{"formula": "AlTaO₄", "sg": "C2/m", "xc": "LDA", "remark": "doubtful: it includes the strain energy of another functional's geometry", "formation energy [eV per atom]": -3.36}
{"formula": "Fe₃IrPtNi", "sg": "P4mm", "xc": "PBEsol", "remark": "not the ground state", "net magnetic moment [μB per atom]": 1.73}